According to rev-vdW-DF2, InB2P3 (Fmm2) has a formation energy of 0.20 eV/atom.
At the PBE+D3(BJ) level, Bi3SbTe6 (R3m) shows a formation energy of -0.20 eV/atom.
According to SevenNet-0 (machine-learned potential), BaSrIn2O5 (barium strontium indium oxide) (Cc) has a formation energy of -2.12 eV/atom.
At the DFT-LDA level, ordered PtGe0.25Si0.75 (Pm) (remark: doubtful: it includes the strain energy of another functional's geometry) shows a formation energy of -0.67 eV/atom.
According to GGA-PBEsol, Au2Pd2SnSb (gold palladium tin antimonide) (Pmm2) has a formation energy of -0.03 eV/atom.
At the DFT-LDA level, Rb4PtPdC4 (rubidium platinum palladium carbide) (P-3m1) (remark: doubtful: it includes the strain energy of another functional's geometry) shows a formation energy of 0.04 eV/atom.
At the r2SCAN+rVV10 level, Al2NP (Amm2) shows a formation energy of -0.43 eV/atom.
At the MACE-MPA-0 (machine-learned potential) level, CoRhAl intermetallic (P3m1) shows a formation energy of -0.27 eV/atom.
At the PBE+D3(BJ) level, ordered GaSe0.5S0.5 (P63mc) shows a formation energy of -0.63 eV/atom.
At the optB88-vdW level, Sr2TiRuO6 (I4/m) (remark: doubtful: it includes the strain energy of another functional's geometry) shows a formation energy of -2.94 eV/atom.
At the GGA-PBE level, Tm3Co11B4 (thulium cobalt boride) (P6/mmm) shows a formation energy of -0.39 eV/atom.
According to r²SCAN, ordered Sn0.5Si0.25Ge0.25O2 (Immm) (remark: doubtful: it includes the strain energy of another functional's geometry) has a formation energy of -2.04 eV/atom.
According to revPBE, Nb4IrCu3 (P4/mmm) has a formation energy of -0.09 eV/atom.
At the GGA-PBE level, ordered SrHf0.5Ti0.5O3 (Amm2) shows a formation energy of -3.26 eV/atom.
At the GGA-PBEsol level, ordered Cd0.5Hg0.5Se (P3m1) shows a formation energy of -0.38 eV/atom.
At the SevenNet-l3i5 (machine-learned potential) level, ordered Sn0.5Ge0.5O (Cm) (remark: doubtful: it includes the strain energy of another functional's geometry) shows a formation energy of -1.06 eV/atom.